Calculated properties

* Hf2Ge (I4/mcm, #140), uniaxial [100] strain of +3%: r2SCAN+SOC E(ε) − E(0) 11.87 meV/atom, uniaxial normal stress (compression negative) 6.536 GPa
* PbRhTiLi (F-43m, #216), uniaxial [001] strain of +1%: DFT-PBEsol E(ε) − E(0) 0.407 meV/atom, uniaxial normal stress (compression negative) 0.822 GPa
* orthorhombic OsB2, under biaxial strain of +2% in the (001) plane: PET-OMat-S (machine-learned potential) E(ε) − E(0) 13.17 meV/atom, half-trace of the in-plane stress tensor (compression negative) 10.65 GPa
* CuYBaSe3 (Cmcm, #63), under biaxial strain of -2% in the (001) plane: PET-MAD-S 1.6 (machine-learned potential) E(ε) − E(0) 7.235 meV/atom, half-trace of the in-plane stress tensor (compression negative) -2.312 GPa
* Al3GaPAs3 (Cm, #8), under biaxial strain of -1% in the (010) plane: vdW-DF2 E(ε) − E(0) 2.095 meV/atom, half-trace of the in-plane stress tensor (compression negative) -1.373 GPa
* K2SeS (P63mc, #186), under biaxial strain of +3% in the (0001) plane: MACE-MPA-0 (machine-learned potential) E(ε) − E(0) 7.242 meV/atom, half-trace of the in-plane stress tensor (compression negative) 1.115 GPa
* Sn2Al2Se3S (Fmm2, #42), uniaxial [010] strain of -1.5%: PET-OMat-S (machine-learned potential) E(ε) − E(0) 0.622 meV/atom, uniaxial normal stress (compression negative) -0.489 GPa
* Al3ScN4 (Pm, #6), under biaxial strain of +1% in the (100) plane: PET-OMat-S+D3(BJ) (machine-learned potential) E(ε) − E(0) 2.193 meV/atom, half-trace of the in-plane stress tensor (compression negative) 3.054 GPa
* InN, ε = +3% along [1-100], all other strain components zero: PET-OMat-S (machine-learned potential) E(ε) − E(0) 8.613 meV/atom, uniaxial normal stress (compression negative) 5.729 GPa
* AlKSbH (R3m, #160), under biaxial strain of -1% in the (0001) plane: PET-OMat-S (machine-learned potential) E(ε) − E(0) 1.356 meV/atom, half-trace of the in-plane stress tensor (compression negative) -0.816 GPa
* Y2LuAlO6 (R-3), +2% biaxial strain in the (10-10) plane, other dimensions held: DFT-PBEsol E(ε) − E(0) 9.349 meV/atom, half-trace of the in-plane stress tensor (compression negative) 5.976 GPa
* Mg4Zn3O7 (I4/mmm), -4.5% biaxial strain in the (001) plane: PET-OMat-S (machine-learned potential) E(ε) − E(0) 38.71 meV/atom, half-trace of the in-plane stress tensor (compression negative) -15.42 GPa
* L12 InPt3 (Pm-3m, #221), uniaxial [001] strain of +2.4%: PET-OMat-S (machine-learned potential) E(ε) − E(0) 3.050 meV/atom, uniaxial normal stress (compression negative) 2.607 GPa
* MgGa2SiN4 (I-42m), -1.5% biaxial strain in the (001) plane: DFT-r2SCAN E(ε) − E(0) 3.963 meV/atom, half-trace of the in-plane stress tensor (compression negative) -3.787 GPa
* InScN2 (P3m1, #156), ε = -4.5% along [1-100], all other strain components zero: MS-B86bl E(ε) − E(0) 21.92 meV/atom, uniaxial normal stress (compression negative) -9.914 GPa
* AlIn3P2As2 (P3m1, #156), uniaxial [1-100] strain of -3%: GFN1-xTB (tight binding) E(ε) − E(0) 4.010 meV/atom, uniaxial normal stress (compression negative) -1.659 GPa
* SrAsH (P21/m, #11), +1.6% biaxial (010) strain at constant perpendicular cell length: DFT-r2SCAN E(ε) − E(0) 2.901 meV/atom, half-trace of the in-plane stress tensor (compression negative) 1.236 GPa
* MgSrSe2 (R-3m, #166), under biaxial strain of +0.5% in the (0001) plane: DFT-PBEsol E(ε) − E(0) 0.346 meV/atom, half-trace of the in-plane stress tensor (compression negative) 0.483 GPa
* YLa2Mg (P4mm, #99), under biaxial strain of -0.8% in the (001) plane: MACE-MPA-0 (machine-learned potential) E(ε) − E(0) 0.299 meV/atom, half-trace of the in-plane stress tensor (compression negative) -0.175 GPa
* SrCaYAgSe4 (P2/m), +0.8% biaxial strain in the (001) plane: DFT-PBEsol E(ε) − E(0) 0.885 meV/atom, half-trace of the in-plane stress tensor (compression negative) 0.696 GPa
* Mo2WS2Se4 (Cm, #8), uniaxial [010] strain of +2.4%: r2SCAN+D3(BJ) E(ε) − E(0) 6.297 meV/atom, uniaxial normal stress (compression negative) 4.172 GPa
* PtPdMg2Sr2Si4 (C222, #21), under biaxial strain of +1.5% in the (100) plane: PET-OMat-S (machine-learned potential) E(ε) − E(0) 4.150 meV/atom, half-trace of the in-plane stress tensor (compression negative) 2.244 GPa
* SnNiLuLi (F-43m, #216), under biaxial strain of +1% in the (001) plane: DFT-r2SCAN E(ε) − E(0) 1.861 meV/atom, half-trace of the in-plane stress tensor (compression negative) 1.774 GPa
* Mo4STe7 (P3m1, #156), ε = -3% along [0001], all other strain components zero: DFT (LDA) E(ε) − E(0) 5.028 meV/atom, uniaxial normal stress (compression negative) -2.340 GPa
* InGaS2Se (Cm), +1.5% biaxial strain in the (001) plane: r2SCAN+SOC E(ε) − E(0) 2.218 meV/atom, half-trace of the in-plane stress tensor (compression negative) 0.921 GPa
* Sb4Se4TeS (P2/m, #10), under biaxial strain of -1.5% in the (001) plane: DFT (LDA) E(ε) − E(0) 3.362 meV/atom, half-trace of the in-plane stress tensor (compression negative) -1.371 GPa
* Ga6InP7 (R3m, #160), under biaxial strain of +1% in the (0001) plane: MACE-MPA-0 (machine-learned potential) E(ε) − E(0) 2.075 meV/atom, half-trace of the in-plane stress tensor (compression negative) 1.512 GPa
* Sc2Se3 (Immm, #71), ε = +1% along [010], all other strain components zero: LAK E(ε) − E(0) 0.838 meV/atom, uniaxial normal stress (compression negative) 1.275 GPa
* GeSi8C (R3m, #160), +1.5% biaxial (10-10) strain at constant perpendicular cell length: GFN1-xTB (tight binding) E(ε) − E(0) 6.480 meV/atom, half-trace of the in-plane stress tensor (compression negative) 3.427 GPa
* KLiCu2Br4 (I222), -1% uniaxial strain along [010]: DFT-r2SCAN E(ε) − E(0) 0.130 meV/atom, uniaxial normal stress (compression negative) -0.151 GPa
* CuAgAl2C2O2Cl8 (P1), +1.5% uniaxial strain along [010]: r2SCAN+D3(BJ) E(ε) − E(0) 0.464 meV/atom, uniaxial normal stress (compression negative) 0.410 GPa
* HfCd2O4 (C2/m, #12), +2.25% biaxial (001) strain at constant perpendicular cell length: DFT-PBEsol E(ε) − E(0) 8.673 meV/atom, half-trace of the in-plane stress tensor (compression negative) 4.386 GPa